Ti(NH<sub>2</sub>)I* dissociation to Ti(NH<sub>2</sub>)* + I* on the TiN(100) surface exposing both N and Ti by harmonic transition-state theory on rev-vdW-DF2 (remark: this method missed its lab check on barriers) → log10 of the forward rate constant in s⁻¹ (200 °C) -1.8, log10 of the forward rate constant in s⁻¹ (300 °C) 0.9, log10 of the forward rate constant in s⁻¹ (400 °C) 2.8, log10 of the backward rate constant in s⁻¹ (300 °C, per site at unit coverages) 13.1
the reaction Ru(CH2CHCHCH2)(PhEt)* → Ru(cyclo[C(CHCH3)CHCHCHCHCH])(CH2CHCHCH2)* + H* on Ru(0001) precovered with 0.6 PhEt per nm², 1.59 nm² cell, PhEt: ethylbenzene by harmonic transition-state theory on rev-vdW-DF2 (remark: this method missed its lab check on clean surfaces' barriers; may be too fast, as any rise to the separated fragments isn't counted) → log10 of the forward rate constant in s⁻¹ (200 °C) 10.8, log10 of the forward rate constant in s⁻¹ (300 °C) 11.2, log10 of the forward rate constant in s⁻¹ (400 °C) 11.5, log10 of the reaction probability per collision from the gas (300 °C, if the layer doesn't block it) 0.0
the reaction SiHOC(CH3)(CHC(CH3)(O))* → acac* + SiH* on Mo(321), acac: acetylacetonate by harmonic transition-state theory on RPBE//rev-vdW-DF2 (remark: no saddle, as the path falls straight to the products) → log10 of the forward rate constant in s⁻¹ (200 °C) 12.5, log10 of the forward rate constant in s⁻¹ (300 °C) 12.5, log10 of the forward rate constant in s⁻¹ (400 °C) 12.6, log10 of the backward rate constant in s⁻¹ (300 °C, per site at unit coverages) 8.4
the reaction Ta(HI)(NH)I2* → Ta(NH)I2* + HI* on N-terminated ε-TaN(10-11) by harmonic transition-state theory on rev-vdW-DF2 (remark: this method missed its lab check on barriers; only an estimate, as no saddle converged) → log10 of the forward rate constant in s⁻¹ (200 °C) 10.9, log10 of the forward rate constant in s⁻¹ (300 °C) 11.2, log10 of the forward rate constant in s⁻¹ (400 °C) 11.4, log10 of the backward rate constant in s⁻¹ (300 °C, per site at unit coverages) 3.5
reaction ZrCp2* + H* → Zr(Cp)* + CpH* on Si-terminated ZrSi2(021) (axes c < a < b) by harmonic transition-state theory on rev-vdW-DF2 (remark: this method missed its lab check on barriers; the path may rise further; only an estimate, as no saddle converged) → log10 of the forward rate constant in s⁻¹ (200 °C, per site at unit coverages) -5.3, log10 of the forward rate constant in s⁻¹ (300 °C, per site at unit coverages) -1.9, log10 of the forward rate constant in s⁻¹ (400 °C, per site at unit coverages) 0.5, log10 of the backward rate constant in s⁻¹ (300 °C, per site at unit coverages) -2.6
reaction Al(CH3CH(CH2)CH3)2(dmap)* → Al(CH3CH(CH2)CH3)2* + dmap* on Al/Ni-terminated NiAl(110), dmap: 1-dimethylamino-2-propoxide by harmonic transition-state theory on rev-vdW-DF2 (remark: this method missed its lab check on barriers; only an estimate, as no saddle converged) → log10 of the forward rate constant in s⁻¹ (200 °C) 4.5, log10 of the forward rate constant in s⁻¹ (300 °C) 6.1, log10 of the forward rate constant in s⁻¹ (400 °C) 7.2, log10 of the backward rate constant in s⁻¹ (300 °C, per site at unit coverages) 8.1, log10 of the reaction probability per collision from the gas (300 °C) 0.0
CH<sub>3</sub>CH(CH<sub>2</sub>)CH<sub>3</sub>(a) → CH<sub>3</sub>C(CH<sub>2</sub>)CH<sub>3</sub>(a) + H(a) on the Al-terminated (100) face of RuAl by harmonic transition-state theory on rev-vdW-DF2 (remark: this method missed its lab check on barriers) → log10 of the forward rate constant in s⁻¹ (200 °C) 4.1, log10 of the forward rate constant in s⁻¹ (300 °C) 5.7, log10 of the forward rate constant in s⁻¹ (400 °C) 6.8, log10 of the backward rate constant in s⁻¹ (300 °C, per site at unit coverages) 9.0
*CH<sub>2</sub>CHC(O)CHCCHC + *O → *CHCHC(O)CHCCHC + *OH on Ni(111) by harmonic transition-state theory on optB88-vdW//rev-vdW-DF2 (remark: the same calculation in rev-vdW-DF2 missed its lab check on barriers) → log10 of the forward rate constant in s⁻¹ (200 °C, per site at unit coverages) -2.5, log10 of the forward rate constant in s⁻¹ (300 °C, per site at unit coverages) 0.2, log10 of the forward rate constant in s⁻¹ (400 °C, per site at unit coverages) 2.1, log10 of the backward rate constant in s⁻¹ (300 °C, per site at unit coverages) 3.2
reaction Ti(N(CH3)2)2* → Ti(N(CH3)2)* + N(CH3)2* on Si-terminated TiSi(210) (axes b < c < a) by harmonic transition-state theory on optB88-vdW//rev-vdW-DF2 (remark: the same calculation in rev-vdW-DF2 missed its lab check on barriers; the saddle has no imaginary mode on a rigid slab) → log10 of the forward rate constant in s⁻¹ (200 °C) 2.5, log10 of the forward rate constant in s⁻¹ (300 °C) 4.5, log10 of the forward rate constant in s⁻¹ (400 °C) 5.9, log10 of the backward rate constant in s⁻¹ (300 °C, per site at unit coverages) 13.1
reaction SiC* → C* + Si* on Si-terminated tetragonal WSi2(112) by harmonic transition-state theory on optB88-vdW//rev-vdW-DF2 (remark: the same calculation in rev-vdW-DF2 missed its lab check on barriers; the surface itself rearranges) → log10 of the forward rate constant in s⁻¹ (200 °C) 1.2, log10 of the forward rate constant in s⁻¹ (300 °C) 3.3, log10 of the forward rate constant in s⁻¹ (400 °C) 4.7, log10 of the backward rate constant in s⁻¹ (300 °C, per site at unit coverages) 9.8
TaF<sub>2</sub>(a) → TaF(a) + F(a) on the Si-terminated (10-12) face of TaSi<sub>2</sub> by harmonic transition-state theory on r2SCAN+rVV10//rev-vdW-DF2 (remark: the same calculation in rev-vdW-DF2 missed its lab check on barriers) → log10 of the forward rate constant in s⁻¹ (200 °C) 10.0, log10 of the forward rate constant in s⁻¹ (300 °C) 10.4, log10 of the forward rate constant in s⁻¹ (400 °C) 10.7, log10 of the backward rate constant in s⁻¹ (300 °C, per site at unit coverages) 9.6
loss of a C atom from COH* to the Al/Sc-terminated Al<sub>3</sub>Sc(111) surface, leaving OH* + C* by harmonic transition-state theory on rev-vdW-DF2 (remark: this method missed its lab check on barriers; no saddle, as the path falls straight to the products) → log10 of the forward rate constant in s⁻¹ (200 °C) 8.5, log10 of the forward rate constant in s⁻¹ (300 °C) 9.3, log10 of the forward rate constant in s⁻¹ (400 °C) 9.9
Al(CH<sub>3</sub>)<sub>2</sub>ClF* dissociation to Al(CH<sub>3</sub>)<sub>2</sub>F* + Cl* on the IrAl(110) surface exposing both Al and Ir by harmonic transition-state theory on rev-vdW-DF2 (remark: this method missed its lab check on barriers; only an estimate, as no saddle converged) → log10 of the forward rate constant in s⁻¹ (200 °C) 7.5, log10 of the forward rate constant in s⁻¹ (300 °C) 8.4, log10 of the forward rate constant in s⁻¹ (400 °C) 9.1, log10 of the backward rate constant in s⁻¹ (300 °C, per site at unit coverages) 4.3
decomposition of surface-bound HCOOH to surface-bound HCOO and H on Rh(111) with 9.9 coadsorbed CO per nm², 1.01 nm² cell by harmonic transition-state theory on optB88-vdW//rev-vdW-DF2 (remark: the same calculation in rev-vdW-DF2 missed its lab check on clean surfaces' barriers; the barrier may be too high, as the path starts above the reactants' lowest state) → log10 of the forward rate constant in s⁻¹ (200 °C) 4.4, log10 of the forward rate constant in s⁻¹ (300 °C) 5.9, log10 of the forward rate constant in s⁻¹ (400 °C) 6.9, log10 of the backward rate constant in s⁻¹ (300 °C, per site at unit coverages) 8.2
reaction Ti(CH3CH(CH2)CH3)(N(CH3)2)2Cl* → Ti(N(CH3)2)2Cl* + CH3CH(CH2)CH3* on Al-terminated γ-TiAl(110) by harmonic transition-state theory on rev-vdW-DF2 (remark: this method missed its lab check on barriers; the program warned about an electronic state) → log10 of the forward rate constant in s⁻¹ (200 °C) 8.7, log10 of the forward rate constant in s⁻¹ (300 °C) 9.5, log10 of the forward rate constant in s⁻¹ (400 °C) 10.1, log10 of the backward rate constant in s⁻¹ (300 °C, per site at unit coverages) 4.5
loss of one O atom from adsorbed OC(O)CC(O)CF<sub>2</sub>O to the Cu(111) surface, leaving CF<sub>2</sub>C(O)CC(O)O* and O* by harmonic transition-state theory on r2SCAN+rVV10//rev-vdW-DF2 (remark: the same calculation in rev-vdW-DF2 missed its lab check on barriers) → log10 of the forward rate constant in s⁻¹ (200 °C) -2.6, log10 of the forward rate constant in s⁻¹ (300 °C) 0.1, log10 of the forward rate constant in s⁻¹ (400 °C) 2.1, log10 of the backward rate constant in s⁻¹ (300 °C, per site at unit coverages) 10.3